Computed values

HSE06 ΔSCF on r2SCAN+rVV10 geometries predicts that an N atom (in a molecule with no bond to the surface; bonded to H and 2 C; donating an H bond to O) of intact adsorbed pyrrole on hydroxylated α-cristobalite SiO$_2$(101) (single silanols, 4.9 OH/nm²) (0.61 nm⁻² coverage) (remark: not checked against measurements) has a core-level N 1s binding-energy shift (relative to N bonded to H and 2 C in gaseous pyrrole) of -0.45 eV.

LAK on r2SCAN geometries gives a Ga atom (bonded to 4 O; 3.74 Å from the defect) at interstitial H (charge -1; as a hydroxyl; nearest metals Ga at 2.3 Å, Zn at 2.4 Å, Ga at 2.7 Å, Ga at 2.8 Å and Zn at 2.9 Å) in a-GaZnO (Ga:Zn = 1:2) (remark: such values missed their lab check; a learned potential made the glass; metals trap two of the electrons, and in HSE06 such forms are almost never as stable as charge +1) a quadrupole coupling C_Q of ⁷¹Ga of 15.6 MHz.

r2SCAN-D4//ωB97X-D3(BJ) predicts that the gas-phase DEA reaction Ru(O)H$_2$ + e⁻ → RuH$_2$⁻ + O (remark: not checked against measurements) has a thermochemical threshold energy at 0 K of 4.65 eV.

HSE06 on r2SCAN geometries predicts that Mg_Ga at the perfect basal screw dislocation in hexagonal gallium(III) nitride (GaN) (space group P6$_3$mc) (Burgers vector 1/3⟨11-20⟩, line along ⟨11-20⟩, core structure: shuffle set, in the middle of a six-membered ring, one defect per 12.7 Å of line) (remark: the same calculation in r2SCAN missed its lab check in Si) has a binding energy to the dislocation (positive if they attract, Fermi level 0.16 eV above the valence band) of 0.97 eV and a binding energy to the dislocation (positive if they attract, Fermi level 2.98 eV above the valence band) of 0.71 eV.

RPBE//rev-vdW-DF2 gives the reaction Rh(Cp)* + H* → Rh* + CpH* on Al/Rh-terminated RhAl(110) (remark: the saddle has no imaginary mode on a rigid slab; the saddle is only one stage's, and another may be higher; DFT didn't follow the whole path) an activation barrier from the separately adsorbed reactants of 1.95 eV.

rev-vdW-DF2 predicts that the reaction 3/2 [RhCl3]2(g) + 17/6 Si3H8(g) → Rh3Si4(s) + 9/2 SiCl2(g) + 34/3 H2(g) (remark: this method missed its lab check, putting depositions too far uphill) has an electronic reaction energy of -12.09 eV, a reaction free energy with each gas at 1 bar (200 °C) of -18.73 eV, a reaction free energy with each gas at 1 bar (300 °C) of -19.96 eV and a reaction free energy with each gas at 1 bar (400 °C) of -21.19 eV.

rev-vdW-DF2 predicts that an ordered monolayer of the alcohol C8H18O (R-OH → RO* + ½ H2, R = octyl) on clean Co(0001) single-crystal surface (molecular coverage 3.81 nm⁻², 1 per periodic cell) (remark: this kind of calculation missed its lab check; such changes were mostly too negative) has a change in work function on coating of -1.85 eV.

LAK with a full core hole on r2SCAN geometries gives an O atom (of a hydroxyl; neighbours Ga at 2.00 Å (which has 6 O), In at 2.18 Å (6 O), In at 2.51 Å (6 O); H at 0.993 Å; 0.99 Å from the defect) at interstitial H (charge +1; as a hydroxyl; nearest metals Ga at 2.4 Å, In at 2.6 Å, In at 2.6 Å, In at 2.9 Å and Ga at 3.2 Å) in amorphous 4:1:1 indium-gallium-zinc oxide (broadening = 1 eV, energy calibrated to expt. ZnO peak) (remark: not checked against measurements; a learned potential made the glass) a peak cross-section of the O K-edge absorption (1st of 3 peaks) of 1.08 Mb, a peak cross-section of the O K-edge absorption (2nd of 3 peaks) of 1.10 Mb and a peak cross-section of the O K-edge absorption (3rd of 3 peaks) of 0.36 Mb.

RPBE gives interstitial F at the Σ3 (112)[1-10] symmetric tilt grain boundary in L12 Al3Sc (one solute atom per 1.64 nm²) (remark: not checked against measurements; the cut leaves faces that lie above the crystal's plain ones) a Rice-Wang change in the work of separation per solute atom (negative if embrittling) (solute at its most stable site on either fracture surface) of -2.14 eV.

r2SCAN+rVV10 gives the reaction SiH4(g) + Cl* → SiH3* + HCl(g) (exchange with a surface group; the two bonds swap partners) at a surface Ge atom next to Ge on Si(001)-(2×1)-Cl surface (2.36 nm² surface cell) a zero-point correction to the adsorption energy before reaction of 0.03 eV.

B2GP-PLYP-D3(BJ)//ωB97X-D3(BJ) gives the gas-phase DEA reaction ZnHBr + e⁻ → ZnH⁻ + Br (remark: not checked against measurements) a thermochemical threshold energy at 0 K of 3.31 eV.

HSE06-D3(BJ)//r2SCAN+rVV10 predicts that the reaction Sn* + 4 F* + Si(CH3)3(OCH3)(g) → Sn vacancy + SnF3(OCH3)(g) + SiF(CH3)3(g) at a top Sn atom (originally bonded to 6 F) on (001)-oriented SnF$_4$ surface (1.65 nm² surface cell) (remark: r2SCAN+rVV10 missed its lab check on which materials etch) has an overall reaction energy per atom removed of 3.73 eV.

r2SCAN molecular dynamics predicts that one impact of a neutral 50 eV Ar atom on bare Cu(111) (incident along the normal, on a line that passes 0.71 Å from Cu at the top and 1.90 Å from Cu at the top, slab at 0 K) (remark: one trajectory, not a mean) has a greatest depth of the Ar (below the host's highest atom, negative above it) of -0.52 Å, a closest approach of the projectile to any Cu atom of 1.31 Å and a greatest recoil energy of any of the slab's Cu atoms of 24.79 eV.

scalar-relativistic MP2 predicts that an isolated neutral Al–Fe atom pair (lowest state found, impact parameter b = 0, vs. E$_{cm}$) (remark: not checked against measurements) has a distance of closest approach (at 100 eV) of 0.881 Å, a distance of closest approach (at 300 eV) of 0.657 Å, a distance of closest approach (at 1000 eV) of 0.4381 Å and a distance of closest approach (at 3000 eV) of 0.2897 Å.

ωB97M-V without VV10//ωB97X-D3(BJ) gives gaseous Ni(CNMe) (name: (methyl isocyanide)nickel) (remark: not checked against measurements) a mean static electronic polarizability of 11.7 Å³.

r2SCAN+rVV10 on rescaled rev-vdW-DF2 geometries gives the Al-terminated Al$_3$Ti(110) slab with Sb substituted at one Al site 4.0 Å below the surface (remark: the same calculation in rev-vdW-DF2 missed its lab check on pure metals) a substitution energy (Sb taken from gaseous SbH3 minus 3/2 H2, Al returned to solid Al) of -0.81 eV.

harmonic transition-state theory on RPBE//rev-vdW-DF2 gives the reaction Ta((CH3)3CN)(NH2)* → Ta((CH3)3CN)(NH)* + H* on N-terminated ε-TaN(10-11) (remark: the barrier may be too low, as DFT didn't follow the whole path) a log10 of the forward rate constant in s⁻¹ (200 °C) of 2.8, a log10 of the forward rate constant in s⁻¹ (300 °C) of 4.6, a log10 of the forward rate constant in s⁻¹ (400 °C) of 5.9 and a log10 of the backward rate constant in s⁻¹ (300 °C, per site at unit coverages) of -1.2.

r2SCAN+rVV10 gives the reaction Si-CH3 + HCl → Si-Cl + CH4 of one molecule with one Si-CH3 bond in Si$_{30}$C$_{10}$O$_{55}$H$_{30}$ model of organosilicate glass (SiCOH) with a methyl-to-silicon ratio of 1:3 (product state for one representative 1.83 Å Si–C bond, attacked Si initially coordinated by 3 O and 1 C, leaving C by 3 H and 1 Si at 110°, 110° and 112° to that bond) (remark: the glass is a bond-switching model) a distance from the attacked Si to the molecule's Cl of 2.03 Å.

transition-state theory on optB88-vdW//r2SCAN+rVV10 (no better than guessing on published processes) predicts that the initial uptake of (2,4-dimethylpentadienyl)(ethylcyclopentadienyl)ruthenium after the inhibitor acetylacetone (enol) (100 Pa; a layer with a one-molecule gap in each cell wherever it stays) on adsorbate-free TiN(100) paired with non-crystalline SiO$_2$ bearing 4.1 OH per square nanometre (P$_{prec}$ = 10 Pa) (remark: r2SCAN+rVV10 missed its lab check on sticking probabilities; first steps on ideal surfaces, not a film's selectivity; one patch of a glass that a learned potential made; the limits are for a further step that takes 1 s or no time; the slab has a lower form; this approach missed its lab check on selectivity; uptake on SiO2 is rough; uptake on TiN(100) may be too low) has a lower limit of log10 of the uptake rate on TiN(100) over that on SiO2 (150 °C) of -57.1 and a upper limit of log10 of the uptake rate on TiN(100) over that on SiO2 (150 °C) of -52.8.

PBE0-D3(BJ)//ωB97X-D3(BJ) predicts that the gas-phase dissociation MeCN → CMe + N (parent molecule: acetonitrile) (remark: not checked against measurements) has a bond dissociation energy at 0 K of 9.17 eV.

r2SCAN+rVV10 predicts that one Ta atom on free-standing monolayer 1H-WS2 with O in place of one S of the upper face (where it lands from above) has a Bader charge of Ta of 1.36 e, a Hirshfeld moment of Ta of 0.74 μB, a net spin moment of 1 μB, a shortest Ta-O distance of 1.85 Å, a shortest Ta-S distance of 2.42 Å and a shortest Ta-W distance of 2.56 Å.

ωB97X-D3(BJ) gives gaseous SF5Br (name: bromopentafluorosulfur) a Hirshfeld charge on the S atom of 0.52 e, a Hirshfeld charge on each F atom of -0.10 e and a Hirshfeld charge on the Br atom of -0.02 e.

rev-vdW-DF2//r2SCAN+rVV10 gives the reaction HfCl4 → HfCl4* (between the inhibitors) at a full inhibitor layer of pivalic acid (bound by tBuCOOH → C5H9O2* + ½ H2; 3.8 per nm²), less one molecule per cell, on clean (0001) facet of Ru (1.57 nm² supercell) (remark: not checked against measurements; other bonds change too; the inhibitors move aside, over an unknown barrier) a reaction energy (from the separated reactants to the adsorbed products) of -2.23 eV.

r2SCAN+rVV10//rev-vdW-DF2 predicts that the surface dissociation step AlCl3* + * → AlCl2* + Cl* on Al/Ni-terminated NiAl(110) (remark: the same calculation in rev-vdW-DF2 missed its lab check) has an activation barrier from the adsorbed reactant of 0.31 eV and an energy of the transition state relative to the gas-phase reactant of -1.52 eV.

r2SCAN with semicore states predicts that a Zn atom (bonded to 5 O at 1.98 to 2.17 Å) in a-InZnO (In:Zn = 2:1) (sample 1, generated by quenching, no defect introduced) (remark: such values missed their lab check; a learned potential made the glass) has a quadrupole coupling C_Q of ⁶⁷Zn of 26.9 MHz.

HSE06 on r2SCAN geometries gives an O atom (bonded to 3 In at 2.05 to 2.13 Å) in a-InGaO (In:Ga = 3:1) (sample 3, generated by quenching, no defect introduced) (remark: such values missed their lab check; a learned potential made the glass) a quadrupole coupling C_Q of ¹⁷O of 5.89 MHz.

r2SCAN+rVV10 predicts that wurtzite AlN with Sc on an Al site and O on an N site, paired, at the 180° domain wall on (11-20) (armchair wall between inversion domains, defect charge +1, coordinates (0.333, 0.667, 0) and (-0.333, 0.333, 0) referred to the nonpolar parent cell, one complex in 107 Å² of wall, propagation under a planar-wall constraint) (remark: not checked against measurements) has a barrier for the same area of wall without the defect of 2.042 eV.

HSE06 (partly with r2SCAN force constants) + T-matrix and Boltzmann transport gives interstitial H (H$_{i}$) in zinc-blende gallium(III) arsenide (space group F-43m) (defect charge +1, concentration 1e20 cm⁻³, carrier-phonon scattering not included) (remark: the same calculation in r2SCAN missed its lab check on dopants that give free carriers; the defect's scattering is probably a little low; from a small supercell, whose images affect the defect strongly; rough, as an atom is too loosely held to be harmonic) a mean phonon-defect scattering rate (0.5 THz) of 0.052 ns⁻¹, a mean phonon-defect scattering rate (1 THz) of 1.3 ns⁻¹, a mean phonon-defect scattering rate (1.5 THz) of 24 ns⁻¹, a mean phonon-defect scattering rate (2 THz) of 59 ns⁻¹, a mean phonon-defect scattering rate (3 THz) of 26 ns⁻¹ and a mean phonon-defect scattering rate (4 THz) of 4.8 ns⁻¹.

HSE06 ΔSCF predicts that a Si atom (bonded to 1 O at 1.63 Å, 2 C at 1.78 to 1.91 Å and 1 N at 1.79 Å; 1.8 Å from the defect's centre; 0.8 Å into the 4H-SiC from the interface) at a C dangling bond (backed by three Si) (charge -1; 0.7 Å into the 4H-SiC from the interface) in a stack of nitrided SiO$_2$ on the (11-20) face of 4H-SiC (remark: atoms' shifts narrowly missed their lab check; one small model of the interface; the frozen core made Si's shifts 12% too large in test molecules) has a core-level Si 2p binding-energy shift (relative to the mean line inside the 4H-SiC without the defect) of -0.21 eV.

RPBE//rev-vdW-DF2 predicts that the reaction HCO* → CH* + O* on Si-terminated IrSi(011) (axes b < a < c) has an activation barrier from the adsorbed reactant of 1.22 eV.

LAK on r2SCAN geometries predicts that an O atom (bonded to 1 In, 1 Ga and 1 Zn; 2.86 Å from the defect) at an O vacancy holding one H (charge +1; as H on metal; the missing O was bonded to 1 In, 1 Ga and 1 Zn; nearest metals Ga at 1.8 Å, Zn at 2.0 Å, In at 2.5 Å, Zn at 3.3 Å and In at 3.8 Å) in amorphous 5:1:6 indium-gallium-zinc oxide (remark: such values missed their lab check; a learned potential made the glass) has a quadrupole coupling C_Q of ¹⁷O of -4.10 MHz.

ωB97M-V/SMD//B3LYP-D4 gives the solution reaction HF + Si(NH$_2$)$_3$(N(SiH$_3$)$_2$) → SiF(NH$_2$)$_3$ + SiH$_3$(NHSiH$_3$) (solvent: water) (1 M in pure H2O, no dissociation, no explicit solvent waters) (remark: checked against only a few measurements; the continuum hydrates HF too weakly) a Gibbs energy of reaction at 25 °C of -86.0 kJ/mol and an electronic energy of reaction of -65.7 kJ/mol.